With r2SCAN with HSE06's shift, we obtain for amorphous Ge40Sb13Se24S23 (remark: a learned potential made the glass) a n(1550 nm) of 3.484.
With r2SCAN with HSE06's shift, we obtain for amorphous Ge16Se70S14 (remark: a learned potential made the glass) a n(1550 nm) of 2.405.
Calculations on Sn–Ge–Te–S glass (10 at.% Sn, 50 at.% Ge, 23 at.% Te and 17 at.% S) with r2SCAN with HSE06's shift (remark: a learned potential made the glass) yield a n(1550 nm) of 4.625.
Calculations on As–S glass (29 at.% As and 71 at.% S) with r2SCAN with HSE06's shift (remark: a learned potential made the glass) yield a n(1550 nm) of 2.326.
With r2SCAN with HSE06's shift, we obtain for amorphous Si29Se71 (remark: a learned potential made the glass) a n(1550 nm) of 2.145.
Calculations on Ge–Sb–Se–S glass (31 at.% Ge, 30 at.% Sb, 34 at.% Se and 5 at.% S) with r2SCAN with HSE06's shift (remark: a learned potential made the glass) yield a n(1550 nm) of 4.193.
Calculations on Ge–As–Te–S glass (28 at.% Ge, 27 at.% As, 26 at.% Te and 19 at.% S) with r2SCAN with HSE06's shift (remark: a learned potential made the glass) yield a n(1550 nm) of 3.616.
Calculations on amorphous Ge28Sn14Se58 with r2SCAN with HSE06's shift (remark: a learned potential made the glass) yield a n(1550 nm) of 3.004.
Calculations on amorphous In16Se73S11 with r2SCAN with HSE06's shift (remark: a learned potential made the glass) yield a n(1550 nm) of 2.807.
With r2SCAN with HSE06's shift, we obtain for Sb–Te–Se glass (40 at.% Sb, 26 at.% Te and 34 at.% Se) (remark: a learned potential made the glass) a n(1550 nm) of 3.990.
Calculations on Si–Te–S glass (29 at.% Si, 39 at.% Te and 32 at.% S) with r2SCAN with HSE06's shift (remark: a learned potential made the glass) yield a n(1550 nm) of 2.429.
With r2SCAN with HSE06's shift, we obtain for Ge–Sb–Te glass (27 at.% Ge, 22 at.% Sb and 51 at.% Te) (remark: a learned potential made the glass) a n(1550 nm) of 5.043.
Calculations on Ge–Sb–Se glass (22 at.% Ge, 22 at.% Sb and 56 at.% Se) with r2SCAN with HSE06's shift (remark: a learned potential made the glass) yield a n(1550 nm) of 3.232.
With r2SCAN with HSE06's shift, we obtain for amorphous As27Te65S8 (remark: a learned potential made the glass) a n(1550 nm) of 4.461.
Calculations on Ge–Te–Se glass (38 at.% Ge, 34 at.% Te and 28 at.% Se) with r2SCAN with HSE06's shift (remark: a learned potential made the glass) yield a n(1550 nm) of 3.563.
Calculations on Sb–Te glass (33 at.% Sb and 67 at.% Te) with r2SCAN with HSE06's shift (remark: a learned potential made the glass) yield a n(1550 nm) of 4.986.